Relaxed structures from a DFT study of these cases:
- a regular Si-Si bond with added S near the interface of Si4O5N2 on Si(001)
- a regular Si-Si bond near the interface of Si4O5N2 on Si(001)

They can include metastable forms and reference structures, such as a clean host or a free molecule. Learned potentials proposed many of the starting structures, and made any amorphous part.

A periodic cell (H6N22O54SSi154), relaxed in r2SCAN:
237
Lattice="11.5491 0 0 0 11.5491 0 -0.5436 -0.5228 28.8671" pbc="T T T"
O 10.867 7.326 0.125
Si 9.145 4.142 0.225
S 9.125 2.075 0.264
O 0.484 11.165 0.321
O 3.369 11.27 0.362
O 5.181 6.062 0.542
Si 2.202 3.58 0.639
Si 4.591 7.572 0.611
Si 10.402 11.049 0.553
Si 5.018 11.279 0.633
Si 5.23 3.322 0.74
Si 9.421 7.332 0.973
Si 2.294 7.58 1.008
Si 1.915 11.279 1.153
O 5.582 8.082 1.802
Si 5.476 5.251 1.985
Si 1.824 5.519 2.024
Si 9.575 9.373 2.02
Si 9.636 1.256 2.136
Si 5.561 1.502 2.093
Si 1.885 1.798 2.191
Si 9.36 5.39 2.188
Si 5.591 9.66 2.288
Si 1.879 9.373 2.432
Si 7.592 1.602 3.386
Si 7.39 5.544 3.398
Si 11.408 5.494 3.385
Si 7.641 9.597 3.432
Si 11.474 1.787 3.483
Si 3.68 5.552 3.496
Si 11.387 9.383 3.547
Si 3.753 1.714 3.591
Si 3.758 9.532 3.762
Si 7.52 7.541 4.713
Si 7.517 3.6 4.751
Si 11.37 7.42 4.816
Si 11.405 11.376 4.83
Si 3.729 3.664 4.898
Si 11.408 3.672 4.867
Si 3.737 7.48 4.89
Si 7.56 11.389 4.917
Si 3.674 11.436 5.037
Si 9.427 7.484 6.146
Si 5.659 3.635 6.224
Si 1.779 3.662 6.236
Si 9.439 3.667 6.17
Si 1.759 7.481 6.187
Si 5.667 7.502 6.206
Si 9.5 11.399 6.221
Si 1.714 11.388 6.272
Si 5.641 11.365 6.282
Si 1.734 9.425 7.542
Si 9.462 9.433 7.524
Si 5.636 1.734 7.611
Si 1.744 1.753 7.61
Si 9.471 1.761 7.581
Si 1.773 5.593 7.593
Si 5.665 5.581 7.573
Si 9.439 5.59 7.555
Si 5.616 9.42 7.587
Si 3.689 1.728 8.933
Si 3.716 5.603 8.937
Si 11.375 5.605 8.934
Si 3.653 9.445 8.899
Si 7.551 9.457 8.922
Si 11.378 9.454 8.909
Si 7.55 1.734 8.952
Si -0.165 1.756 8.96
Si 7.551 5.598 8.963
Si -0.163 -0.185 10.312
Si 7.534 -0.185 10.325
Si 3.694 3.65 10.276
Si -0.162 3.671 10.3
Si 7.533 3.655 10.288
Si -0.159 7.562 10.281
Si 3.666 7.561 10.283
Si 7.542 7.555 10.293
Si 3.664 11.352 10.288
Si 1.778 3.641 11.645
Si 9.449 3.626 11.623
Si 5.607 3.665 11.64
Si 5.593 7.642 11.624
Si 9.475 7.591 11.635
Si 1.769 -0.188 11.693
Si 5.571 -0.178 11.665
Si 9.466 -0.171 11.684
Si 1.75 7.54 11.673
Si 9.487 5.599 12.844
Si 5.541 5.678 12.856
Si 5.565 1.74 13.023
Si 1.755 5.569 12.973
Si 1.748 1.741 13.064
Si 9.448 1.745 13.059
Si 1.803 9.451 13.089
Si 5.619 9.512 13.119
Si 9.454 9.484 13.08
Si 7.522 5.767 14.042
Si -0.214 5.43 14.255
Si 3.693 5.665 14.313
Si -0.183 1.705 14.444
Si 7.483 1.715 14.384
Si 3.673 1.805 14.441
Si -0.153 9.419 14.411
Si 3.712 9.456 14.532
Si 7.56 9.623 14.519
Si 7.324 3.852 15.281
Si -0.13 7.359 15.529
Si 7.527 7.545 15.586
Si -0.191 -0.231 15.819
Si 3.728 -0.104 15.823
Si -0.272 3.61 15.84
Si 3.602 3.802 15.751
Si 3.726 7.471 15.871
Si 7.62 -0.015 16.067
Si 9.056 3.858 16.748
Si 5.613 4.45 16.788
Si 9.48 7.08 16.773
Si 5.771 6.802 16.938
Si 1.678 6.882 16.93
Si 1.739 0.181 17.032
H 1.731 1.68 17.038
Si 1.69 4.375 17.065
Si 5.572 -0.035 17.313
N 9.268 5.427 17.412
Si 9.676 -0.022 17.489
O 8.287 2.761 17.777
O 1.365 7.859 18.224
O 5.346 10.119 18.212
O 6.027 3.969 18.338
N 5.637 1.356 18.426
N 9.764 7.632 18.411
O 6.263 6.983 18.498
O 9.493 10.238 18.458
O 10.216 1.141 18.551
Si 6.884 2.615 18.603
O 1.955 3.717 18.552
Si 9.676 6.007 18.948
Si 1.821 -0.042 19.367
Si 9.382 8.938 19.414
O 11.108 5.436 19.453
N 3.539 -0.092 19.613
O 3.399 8.679 19.575
Si 4.41 9.952 19.556
Si 1.789 8.385 19.687
Si 4.518 1.333 19.783
Si 7.114 7.082 19.877
N 1.018 1.497 19.966
Si 1.897 3.049 20.032
N 7.784 8.685 19.985
Si 10.838 1.336 20.06
O 7.38 2.364 20.113
N 8.455 5.937 20.122
N 1.163 9.999 20.054
N 3.465 2.542 20.558
O 7.543 -0.259 20.742
O 1.334 7.108 20.67
Si 0.418 5.712 20.81
O 10.357 9.022 20.763
O 5.406 9.727 20.809
O 10.565 -0.009 20.903
H 6.119 6.867 20.926
O 10.129 2.501 20.951
O 1.299 4.306 20.976
Si 7.015 9.786 21.031
Si 7.023 1.211 21.218
Si -0.128 10.202 21.178
N 5.346 1.169 21.332
Si 8.98 5.674 21.734
N 10.717 5.903 22.01
H 2.88 0.554 22.079
Si 3.864 1.638 22.061
O 8.594 4.184 22.238
Si 9.206 2.691 22.302
O 7.948 1.667 22.459
O 8.072 6.747 22.548
O 7.36 9.352 22.565
O 0.515 10.413 22.661
O 5.629 7.573 23.317
Si 7.229 7.909 23.291
O 3.945 2.088 23.626
O 10.058 2.463 23.644
H 1.255 4.81 23.687
Si 10.943 6.227 23.689
O 10.798 7.811 24.044
Si 0.987 10.957 24.14
N 0.866 5.556 24.249
O 2.5 -0.018 24.332
H 7.052 4.468 24.274
O 3.218 8.26 24.284
O 9.627 5.608 24.434
O 0.052 0.635 24.603
Si 4.686 7.655 24.629
Si 3.572 1.075 24.887
N 7.816 7.847 24.895
Si 10.486 1.719 25.011
N 7.056 5.068 25.088
N 0.861 9.568 25.119
O 4.534 6.152 25.265
Si 8.351 6.178 25.268
Si 10.899 8.822 25.315
O 4.892 0.279 25.381
O 9.775 9.975 25.359
Si 2.2 8.62 25.517
O 9.313 0.953 25.834
N 5.366 8.722 25.799
Si 1.357 5.662 25.898
O 11.044 2.886 25.967
Si 7.047 8.917 26.032
O 3.01 1.99 26.098
Si 5.664 5.273 26.062
N 7.299 10.641 26.054
O 1.853 7.175 26.166
O 2.415 4.519 26.339
Si 8.951 10.998 26.327
Si 5.938 0.017 26.617
O 2.956 9.493 26.637
N 5.006 3.808 26.681
O 10.875 8.007 26.706
Si 3.356 3.35 26.948
N 0.022 5.395 26.933
N 8.836 6.268 26.886
O 6.426 1.479 27.123
Si 4.449 9.205 27.156
Si -0.38 3.775 27.303
O 6.214 6.2 27.288
Si 10.43 6.595 27.38
O 7.425 8.455 27.555
Si 6.041 2.931 27.767
Si 7.573 6.855 27.892
N 5.122 10.635 27.869
O 9.322 10.668 27.883
O 7.321 3.88 28.107
O 0.632 2.952 28.249
O 9.859 4.003 28.183
O 4.35 7.998 28.218
H 1.186 7.33 28.542
N 3.181 3.01 28.673

A periodic cell (H6N22O54SSi154), relaxed in r2SCAN:
237
Lattice="11.5491 0 0 0 11.5491 0 -0.5436 -0.5228 28.8671" pbc="T T T"
O 0.651 11.101 0.039
O 10.959 7.346 0.138
O 3.4 11.246 0.314
Si 10.597 11.36 0.306
Si 9.41 3.907 0.447
O 5.155 6.034 0.584
Si 2.16 3.577 0.655
Si 4.599 7.554 0.652
Si 5.03 11.259 0.654
Si 5.146 3.26 0.832
Si 9.52 7.496 0.994
Si 2.299 7.589 1.019
Si 1.94 11.264 1.061
Si 10.072 1.821 1.44
S 8.027 1.204 1.599
O 5.592 8.075 1.837
Si 9.618 9.65 1.928
Si 5.472 5.227 2.018
Si 1.803 5.532 2.033
Si 5.207 1.476 2.239
Si 1.752 1.775 2.167
Si 9.41 5.525 2.187
Si 5.606 9.663 2.3
Si 1.861 9.407 2.408
Si 11.328 1.816 3.421
Si 7.405 5.606 3.376
Si 11.406 5.559 3.424
Si 7.676 9.655 3.392
Si 7.159 1.689 3.5
Si 3.657 5.559 3.507
Si 11.361 9.445 3.509
Si 3.47 1.716 3.693
Si 3.736 9.561 3.746
Si 7.515 7.603 4.697
Si 7.452 3.694 4.765
Si 11.349 3.693 4.841
Si 11.352 7.491 4.815
Si 11.327 11.415 4.799
Si 3.636 3.693 4.929
Si 3.705 7.507 4.881
Si 7.505 11.411 4.918
Si 3.587 11.42 5.083
Si 9.405 7.52 6.143
Si 5.59 3.668 6.231
Si 9.392 3.688 6.163
Si 1.73 7.527 6.19
Si 5.644 7.538 6.187
Si 9.445 11.432 6.219
Si 1.697 3.687 6.255
Si 1.62 11.409 6.285
Si 5.587 11.383 6.289
Si 9.404 5.618 7.546
Si 9.423 9.462 7.526
Si 1.7 1.774 7.62
Si 5.601 1.759 7.61
Si 9.435 1.788 7.583
Si 1.714 5.629 7.593
Si 5.617 5.619 7.568
Si 5.572 9.439 7.591
Si 1.674 9.452 7.56
Si 3.654 1.748 8.933
Si 3.668 5.628 8.93
Si 11.329 5.629 8.944
Si 3.609 9.47 8.901
Si 7.513 9.477 8.922
Si 11.328 9.468 8.927
Si 7.516 1.754 8.953
Si 11.345 1.775 8.971
Si 7.513 5.618 8.952
Si -0.193 -0.168 10.322
Si 3.639 -0.176 10.292
Si 7.506 -0.168 10.327
Si -0.191 3.691 10.307
Si 3.665 3.672 10.272
Si 7.506 3.676 10.285
Si 3.628 7.579 10.281
Si 7.511 7.57 10.288
Si 11.349 7.576 10.297
Si 9.42 3.64 11.628
Si 1.755 3.655 11.649
Si 5.582 3.681 11.636
Si 9.437 7.598 11.645
Si 5.563 7.652 11.618
Si 1.746 -0.175 11.697
Si 5.548 -0.165 11.669
Si 9.438 -0.16 11.691
Si 1.721 7.549 11.678
Si 9.463 5.606 12.856
Si 5.523 5.69 12.857
Si 5.551 1.755 13.023
Si 1.738 5.579 12.98
Si 1.733 1.751 13.069
Si 9.43 1.756 13.064
Si 1.789 9.459 13.09
Si 5.601 9.518 13.117
Si 9.431 9.49 13.084
Si 7.5 5.772 14.055
Si -0.231 5.431 14.261
Si 3.683 5.67 14.319
Si -0.197 1.706 14.449
Si 7.467 1.723 14.389
Si 3.664 1.81 14.443
Si -0.166 9.416 14.404
Si 3.702 9.457 14.535
Si 7.541 9.624 14.523
Si 7.317 3.856 15.297
Si -0.135 7.361 15.531
Si 7.517 7.549 15.6
Si -0.189 -0.242 15.813
Si 3.733 -0.101 15.823
Si -0.274 3.608 15.847
Si 3.604 3.805 15.755
Si 3.726 7.472 15.881
Si 7.616 -0.015 16.063
Si 9.06 3.86 16.755
Si 5.613 4.444 16.811
Si 9.479 7.087 16.78
Si 1.676 6.879 16.93
Si 1.744 0.176 17.027
H 1.722 1.675 17.033
Si 5.771 6.798 16.96
Si 1.696 4.371 17.069
Si 5.579 -0.041 17.318
N 9.279 5.431 17.415
Si 9.68 -0.042 17.477
O 8.3 2.76 17.787
O 1.365 7.849 18.227
O 5.361 10.109 18.215
N 5.653 1.343 18.438
O 6.035 3.954 18.358
N 9.775 7.636 18.418
O 10.249 1.119 18.524
O 6.275 6.973 18.518
O 9.471 10.236 18.467
Si 6.899 2.601 18.616
O 1.985 3.71 18.552
Si 9.702 6.007 18.949
Si 1.847 -0.052 19.36
Si 9.388 8.937 19.427
O 11.137 5.439 19.45
N 3.561 -0.104 19.624
O 3.413 8.666 19.565
Si 4.427 9.938 19.558
Si 1.804 8.376 19.685
Si 4.544 1.318 19.802
Si 7.137 7.061 19.893
Si 10.871 1.329 20.028
N 1.05 1.489 19.951
Si 1.93 3.038 20.032
N 7.799 8.664 20.015
N 1.182 9.992 20.044
O 7.402 2.328 20.12
N 8.487 5.925 20.126
N 3.493 2.53 20.573
O 1.356 7.101 20.674
O 7.56 -0.298 20.798
Si 0.449 5.698 20.809
O 10.373 9.033 20.768
O 5.413 9.703 20.817
O 10.604 0.003 20.907
O 10.143 2.517 20.867
H 6.149 6.832 20.948
O 1.331 4.295 20.972
Si 7.018 9.748 21.068
Si 7.055 1.187 21.241
Si -0.099 10.204 21.176
N 5.374 1.157 21.354
Si 9.019 5.65 21.732
N 10.755 5.863 22.02
H 2.898 0.553 22.1
Si 3.892 1.629 22.082
Si 9.262 2.684 22.244
O 8.62 4.163 22.225
O 8.018 1.651 22.455
O 8.117 6.708 22.562
O 7.329 9.287 22.602
O 0.571 10.396 22.651
Si 7.251 7.835 23.32
O 5.668 7.437 23.379
O 10.217 2.478 23.52
O 3.981 2.072 23.65
H 1.302 4.753 23.712
Si 10.989 6.171 23.702
O 10.851 7.76 24.029
Si 1.056 10.92 24.136
N 0.907 5.493 24.278
O 3.273 8.127 24.332
O 2.567 -0.05 24.361
H 7.099 4.394 24.373
O 9.676 5.561 24.46
O 0.117 0.598 24.586
Si 4.743 7.539 24.704
Si 3.623 1.061 24.919
Si 10.553 1.714 24.899
N 7.862 7.78 24.918
N 0.921 9.518 25.098
N 7.139 4.978 25.197
Si 8.412 6.121 25.318
Si 10.944 8.791 25.281
O 9.823 9.953 25.265
O 4.955 0.29 25.422
O 4.635 6.06 25.406
Si 2.243 8.553 25.534
O 9.276 0.969 25.568
N 5.412 8.655 25.832
O -0.438 2.837 25.907
Si 1.4 5.601 25.931
Si 7.094 8.868 26.033
N 7.325 10.59 25.996
O 3.067 1.975 26.134
Si 8.967 11.032 26.138
Si 5.766 5.173 26.204
O 1.86 7.125 26.201
O 2.499 4.495 26.375
Si 5.987 -0.048 26.648
O 3.002 9.435 26.644
O 10.899 7.989 26.682
N 5.118 3.707 26.839
N 8.903 6.232 26.933
Si 3.42 3.317 27.014
N 0.048 5.335 26.957
Si 4.489 9.149 27.182
O 6.542 1.344 27.262
Si -0.377 3.703 27.263
O 6.333 6.067 27.448
Si 10.496 6.582 27.395
O 7.478 8.432 27.556
O 9.394 10.925 27.699
N 5.163 10.579 27.891
Si 6.087 2.747 27.965
Si 7.665 6.849 27.951
O 9.793 3.779 28.057
O 0.619 2.901 28.245
O 4.391 7.934 28.233
H 1.242 7.329 28.532
O 7.417 3.442 28.562
N 3.149 3.007 28.72

A periodic cell (H6N22O54SSi154, charge +1, net moment 1 μB), relaxed in r2SCAN:
237
Lattice="11.5491 0 0 0 11.5491 0 -0.5436 -0.5228 28.8671" pbc="T T T"
O 0.652 11.111 0.047
O 10.961 7.348 0.132
O 3.405 11.259 0.329
Si 10.595 11.365 0.3
Si 9.409 3.91 0.429
Si 2.157 3.578 0.649
O 5.161 6.032 0.586
Si 4.608 7.554 0.646
Si 5.037 11.267 0.645
Si 5.141 3.253 0.817
Si 9.521 7.499 0.982
Si 2.306 7.587 1.011
Si 1.941 11.27 1.063
Si 10.063 1.825 1.435
S 8.024 1.194 1.598
O 5.599 8.079 1.833
Si 9.619 9.651 1.922
Si 5.478 5.223 2.015
Si 1.809 5.535 2.039
Si 5.212 1.482 2.248
Si 1.748 1.78 2.177
Si 9.419 5.528 2.174
Si 5.61 9.662 2.304
Si 1.861 9.4 2.406
Si 11.32 1.819 3.418
Si 7.415 5.599 3.367
Si 11.409 5.558 3.419
Si 7.682 9.655 3.39
Si 7.167 1.686 3.501
Si 3.663 5.55 3.504
Si 11.361 9.448 3.504
Si 3.47 1.717 3.692
Si 3.736 9.557 3.743
Si 7.519 7.599 4.69
Si 7.457 3.694 4.763
Si 11.35 3.695 4.841
Si 11.358 7.492 4.811
Si 11.328 11.415 4.799
Si 3.64 3.693 4.937
Si 3.709 7.501 4.882
Si 7.511 11.409 4.919
Si 3.593 11.414 5.085
Si 9.409 7.52 6.136
Si 5.597 3.667 6.229
Si 9.395 3.688 6.162
Si 1.734 7.527 6.185
Si 5.651 7.537 6.18
Si 9.447 11.431 6.22
Si 1.698 3.687 6.253
Si 1.621 11.411 6.282
Si 5.592 11.383 6.288
Si 9.408 5.618 7.54
Si 9.427 9.46 7.521
Si 1.705 1.774 7.619
Si 5.605 1.759 7.609
Si 9.44 1.788 7.581
Si 1.716 5.629 7.59
Si 5.618 5.618 7.563
Si 5.577 9.436 7.587
Si 1.683 9.451 7.558
Si 3.658 1.747 8.93
Si 7.521 1.752 8.949
Si 3.672 5.629 8.925
Si 7.517 5.62 8.944
Si 11.332 5.631 8.938
Si 3.616 9.47 8.898
Si 7.517 9.477 8.916
Si 11.331 9.469 8.92
Si 11.348 1.773 8.967
Si -0.187 -0.169 10.315
Si 3.645 -0.177 10.289
Si 7.51 -0.168 10.32
Si -0.185 3.692 10.298
Si 3.667 3.673 10.265
Si 7.508 3.678 10.276
Si -0.195 7.576 10.289
Si 3.632 7.577 10.276
Si 7.513 7.569 10.281
Si 9.424 3.639 11.618
Si 1.757 3.655 11.642
Si 5.585 3.682 11.628
Si 9.44 7.601 11.636
Si 5.567 7.653 11.614
Si 1.749 -0.176 11.691
Si 5.553 -0.166 11.664
Si 9.442 -0.161 11.682
Si 1.725 7.551 11.672
Si 9.467 5.607 12.843
Si 5.523 5.689 12.848
Si 5.555 1.757 13.014
Si 1.742 5.581 12.97
Si 1.738 1.751 13.059
Si 9.435 1.755 13.052
Si 1.794 9.459 13.084
Si 5.605 9.519 13.11
Si 9.435 9.491 13.075
Si 7.503 5.773 14.047
Si -0.227 5.431 14.254
Si 3.684 5.671 14.313
Si -0.193 1.705 14.441
Si 7.473 1.722 14.381
Si 3.667 1.81 14.436
Si -0.164 9.417 14.399
Si 3.706 9.459 14.53
Si 7.545 9.625 14.516
Si 7.319 3.856 15.285
Si -0.13 7.361 15.522
Si 7.521 7.55 15.589
Si 3.608 3.804 15.745
Si -0.184 -0.241 15.806
Si 3.736 -0.1 15.816
Si -0.268 3.609 15.835
Si 3.73 7.473 15.873
Si 7.62 -0.015 16.055
Si 9.062 3.859 16.75
Si 5.618 4.445 16.803
Si 9.482 7.085 16.775
Si 1.679 6.88 16.925
Si 1.748 0.178 17.022
H 1.722 1.677 17.017
Si 5.775 6.8 16.954
Si 1.701 4.371 17.064
Si 5.582 -0.04 17.314
N 9.282 5.429 17.406
Si 9.686 -0.041 17.475
O 8.302 2.757 17.774
O 1.366 7.851 18.217
O 5.364 10.108 18.203
O 6.042 3.955 18.345
N 5.655 1.344 18.429
N 9.775 7.634 18.408
O 10.252 1.12 18.518
O 1.989 3.706 18.542
O 6.281 6.974 18.508
O 9.474 10.233 18.454
Si 6.902 2.6 18.609
Si 9.703 6.006 18.944
Si 1.851 -0.052 19.358
O 11.139 5.439 19.44
Si 9.39 8.936 19.42
Si 4.43 9.936 19.55
N 3.566 -0.104 19.613
O 3.417 8.665 19.55
Si 1.807 8.376 19.677
Si 4.547 1.318 19.797
N 1.053 1.488 19.943
Si 7.138 7.062 19.888
Si 10.874 1.328 20.025
Si 1.933 3.038 20.026
N 7.801 8.665 20.007
N 1.186 9.992 20.035
O 7.408 2.326 20.11
N 8.487 5.924 20.118
N 3.497 2.531 20.565
O 1.359 7.101 20.663
O 7.563 -0.297 20.789
Si 0.451 5.699 20.801
O 10.377 9.03 20.757
O 5.416 9.703 20.808
O 10.608 0.001 20.901
O 10.147 2.516 20.862
H 6.147 6.834 20.939
O 1.334 4.295 20.962
Si 7.021 9.75 21.061
Si 7.06 1.186 21.235
Si -0.095 10.201 21.169
N 5.378 1.158 21.346
Si 9.02 5.651 21.726
N 10.757 5.864 22.012
H 2.902 0.555 22.093
Si 3.896 1.631 22.076
Si 9.265 2.686 22.239
O 8.622 4.163 22.217
O 8.022 1.65 22.448
O 8.118 6.709 22.555
O 7.331 9.288 22.595
O 0.578 10.386 22.643
Si 7.252 7.836 23.313
O 5.668 7.439 23.375
O 10.218 2.484 23.517
O 3.985 2.071 23.645
H 1.32 4.771 23.703
Si 10.99 6.172 23.694
O 10.849 7.761 24.022
Si 1.06 10.916 24.126
N 0.907 5.496 24.276
O 3.272 8.13 24.333
O 2.57 -0.054 24.356
H 7.096 4.398 24.368
O 9.678 5.562 24.457
O 0.118 0.594 24.568
Si 4.743 7.542 24.698
Si 3.624 1.059 24.911
Si 10.561 1.713 24.888
N 7.863 7.781 24.912
N 0.922 9.518 25.096
N 7.139 4.98 25.194
Si 8.413 6.122 25.31
Si 10.945 8.791 25.273
O 9.823 9.953 25.262
O 4.956 0.292 25.422
O 4.634 6.065 25.405
Si 2.242 8.553 25.534
O 9.284 0.973 25.566
N 5.415 8.659 25.828
O -0.415 2.828 25.9
Si 1.399 5.604 25.927
Si 7.097 8.871 26.025
N 7.329 10.593 25.993
O 3.069 1.973 26.13
Si 8.972 11.036 26.13
Si 5.766 5.178 26.197
O 1.862 7.125 26.207
O 2.496 4.496 26.378
Si 5.993 -0.044 26.641
O 3 9.434 26.649
O 10.9 7.99 26.676
N 5.116 3.71 26.837
N 8.901 6.232 26.928
Si 3.42 3.317 27.002
N 0.045 5.334 26.954
Si -0.382 3.701 27.25
Si 4.492 9.152 27.176
O 6.549 1.347 27.26
O 6.33 6.069 27.447
Si 10.495 6.583 27.386
O 7.478 8.436 27.552
O 9.397 10.928 27.695
Si 7.664 6.852 27.941
N 5.165 10.584 27.889
Si 6.086 2.749 27.954
O 9.773 3.756 28.02
O 4.398 7.943 28.236
O 0.6 2.91 28.259
H 1.242 7.325 28.527
O 7.402 3.449 28.579
N 3.143 3.003 28.716

A periodic cell (H6N22O54SSi154, charge +2), relaxed in r2SCAN:
237
Lattice="11.5491 0 0 0 11.5491 0 -0.5436 -0.5228 28.8671" pbc="T T T"
O 10.961 7.348 0.132
O 0.652 11.119 0.057
O 3.408 11.268 0.345
Si 10.592 11.368 0.295
Si 9.405 3.912 0.421
Si 2.153 3.578 0.646
O 5.163 6.029 0.592
Si 4.614 7.554 0.645
Si 5.042 11.275 0.639
Si 5.137 3.248 0.807
Si 9.521 7.5 0.976
Si 2.31 7.586 1.007
Si 1.941 11.274 1.068
Si 10.053 1.827 1.433
S 8.02 1.185 1.605
O 5.603 8.081 1.833
Si 9.617 9.65 1.922
Si 5.48 5.22 2.017
Si 1.811 5.536 2.046
Si 1.742 1.784 2.189
Si 9.422 5.53 2.171
Si 5.214 1.488 2.259
Si 5.613 9.661 2.311
Si 1.859 9.394 2.409
Si 11.311 1.82 3.417
Si 7.421 5.593 3.366
Si 11.409 5.557 3.418
Si 7.685 9.656 3.394
Si 7.169 1.683 3.508
Si 3.665 5.543 3.505
Si 11.358 9.45 3.503
Si 3.467 1.718 3.696
Si 3.733 9.554 3.743
Si 7.52 7.597 4.69
Si 7.458 3.693 4.767
Si 11.348 3.697 4.845
Si 11.36 7.492 4.812
Si 11.326 11.414 4.803
Si 3.64 3.693 4.947
Si 3.71 7.496 4.886
Si 7.513 11.406 4.926
Si 3.596 11.408 5.089
Si 9.409 7.519 6.135
Si 5.598 3.667 6.233
Si 9.396 3.688 6.165
Si 1.735 7.526 6.186
Si 5.654 7.536 6.179
Si 9.447 11.431 6.226
Si 1.696 3.686 6.255
Si 1.62 11.412 6.283
Si 5.594 11.383 6.292
Si 9.409 5.618 7.54
Si 9.429 9.458 7.522
Si 1.707 1.774 7.622
Si 5.605 1.759 7.613
Si 9.441 1.79 7.584
Si 1.716 5.628 7.592
Si 5.616 5.618 7.565
Si 1.689 9.449 7.56
Si 5.578 9.434 7.589
Si 3.659 1.746 8.933
Si 3.672 5.63 8.925
Si 7.518 5.622 8.942
Si 11.331 5.632 8.937
Si 3.62 9.469 8.902
Si 7.518 9.476 8.916
Si 11.332 9.469 8.919
Si 7.522 1.751 8.95
Si 11.348 1.772 8.967
Si -0.184 -0.17 10.312
Si 3.648 -0.176 10.291
Si 7.512 -0.168 10.318
Si -0.184 3.693 10.295
Si 3.666 3.674 10.265
Si 7.508 3.679 10.272
Si -0.192 7.575 10.286
Si 3.632 7.575 10.277
Si 7.512 7.568 10.278
Si 9.425 3.638 11.614
Si 1.756 3.656 11.642
Si 5.586 3.682 11.626
Si 9.44 7.603 11.633
Si 5.57 7.653 11.615
Si 1.748 -0.177 11.692
Si 5.557 -0.167 11.665
Si 9.444 -0.163 11.677
Si 1.725 7.554 11.672
Si 9.469 5.607 12.836
Si 5.52 5.688 12.845
Si 5.556 1.759 13.011
Si 9.437 1.753 13.045
Si 1.743 5.583 12.966
Si 1.739 1.751 13.056
Si 1.796 9.459 13.085
Si 5.606 9.518 13.108
Si 9.437 9.492 13.071
Si 7.505 5.772 14.046
Si -0.227 5.432 14.252
Si 3.683 5.672 14.315
Si -0.193 1.704 14.441
Si 7.477 1.72 14.381
Si 3.667 1.809 14.436
Si -0.165 9.419 14.4
Si 3.707 9.46 14.531
Si 7.547 9.626 14.515
Si 7.317 3.854 15.28
Si -0.127 7.361 15.52
Si 7.521 7.55 15.584
Si 3.608 3.803 15.741
Si -0.181 -0.24 15.804
Si 3.736 -0.1 15.816
Si -0.264 3.61 15.828
Si 3.732 7.476 15.873
Si 7.621 -0.015 16.053
Si 9.061 3.858 16.751
Si 5.62 4.446 16.804
Si 9.483 7.083 16.777
Si 1.679 6.882 16.929
Si 1.748 0.179 17.026
H 1.719 1.677 17.009
Si 5.777 6.802 16.956
Si 1.704 4.371 17.068
Si 5.582 -0.039 17.319
N 9.284 5.427 17.402
Si 9.69 -0.04 17.481
O 8.301 2.756 17.768
O 1.364 7.855 18.214
O 5.364 10.107 18.199
O 6.046 3.955 18.341
N 5.655 1.345 18.427
N 9.774 7.633 18.405
O 9.475 10.23 18.449
O 10.253 1.122 18.518
O 1.991 3.702 18.539
O 6.286 6.974 18.504
Si 6.903 2.598 18.611
Si 9.702 6.005 18.946
Si 1.852 -0.052 19.364
O 11.14 5.44 19.435
Si 9.39 8.936 19.421
O 3.417 8.664 19.544
Si 4.431 9.935 19.549
N 3.568 -0.104 19.609
Si 1.808 8.377 19.678
Si 4.547 1.319 19.799
N 1.054 1.488 19.942
Si 7.138 7.062 19.89
Si 10.875 1.328 20.029
Si 1.934 3.037 20.028
N 7.802 8.665 20.006
N 1.187 9.992 20.034
O 7.411 2.325 20.109
N 8.486 5.923 20.117
N 3.498 2.53 20.564
O 1.359 7.1 20.659
O 7.564 -0.297 20.785
Si 0.45 5.699 20.8
O 10.379 9.028 20.754
O 5.417 9.702 20.805
O 10.608 -0.002 20.899
O 10.148 2.517 20.863
H 6.142 6.834 20.936
O 1.333 4.295 20.957
Si 7.022 9.751 21.061
Si 7.062 1.186 21.236
Si -0.094 10.199 21.17
N 5.38 1.159 21.345
Si 9.019 5.65 21.727
N 10.757 5.863 22.01
H 2.905 0.555 22.092
Si 3.898 1.632 22.078
Si 9.265 2.687 22.24
O 8.619 4.163 22.216
O 8.025 1.649 22.448
O 8.116 6.71 22.553
O 7.331 9.289 22.594
O 0.579 10.382 22.643
Si 7.251 7.837 23.312
O 5.667 7.441 23.375
O 10.22 2.488 23.518
O 3.986 2.071 23.647
H 1.313 4.764 23.706
Si 10.99 6.172 23.693
O 10.849 7.76 24.023
Si 1.061 10.914 24.125
N 0.906 5.495 24.275
O 3.27 8.134 24.337
O 2.572 -0.057 24.356
H 7.089 4.401 24.367
O 9.677 5.561 24.455
O 0.119 0.593 24.564
Si 4.741 7.545 24.697
Si 3.623 1.057 24.909
Si 10.564 1.713 24.885
N 7.862 7.781 24.912
N 0.921 9.52 25.099
N 7.137 4.979 25.195
Si 8.412 6.121 25.308
Si 10.945 8.792 25.272
O 9.822 9.953 25.259
O 4.956 0.294 25.425
O 4.631 6.068 25.407
Si 2.239 8.554 25.537
O 9.287 0.976 25.567
N 5.414 8.661 25.828
O -0.406 2.826 25.898
Si 1.395 5.605 25.925
Si 7.097 8.872 26.023
N 7.33 10.594 25.994
O 3.067 1.97 26.131
Si 8.973 11.038 26.125
Si 5.763 5.181 26.195
O 1.857 7.125 26.209
O 2.491 4.496 26.384
Si 5.997 -0.042 26.638
O 10.896 7.993 26.678
O 2.997 9.431 26.658
N 5.112 3.712 26.837
N 8.899 6.232 26.928
Si 3.417 3.316 26.994
N 0.041 5.334 26.955
Si -0.387 3.701 27.244
Si 4.492 9.152 27.173
O 6.553 1.347 27.262
Si 10.492 6.585 27.383
O 6.326 6.068 27.451
O 7.476 8.437 27.552
O 9.399 10.928 27.693
Si 6.084 2.75 27.946
Si 7.66 6.854 27.937
N 5.165 10.587 27.89
O 9.76 3.746 28.006
O 4.403 7.948 28.242
O 0.585 2.915 28.27
H 1.243 7.327 28.525
O 7.389 3.453 28.593
N 3.138 3 28.716
